First-principles data

Calculations on WSe2 (2H polytype, P63/mmc) containing 3.2×10²⁰ Cl atoms per cm³ on 1% of its Se lattice sites (bulk, supercell model with neutral dopants, fixed undoped r2SCAN+rVV10 lattice, Wyckoff site symmetry 3m) with r2SCAN+rVV10 (remark: not checked against measurements) yield a mean nearest-neighbor distance of Cl of 2.494 Å, a displacement of Cl from the lattice site of 0.08 Å and a mean nearest-neighbor distance of the replaced atom in the undoped host of 2.533 Å.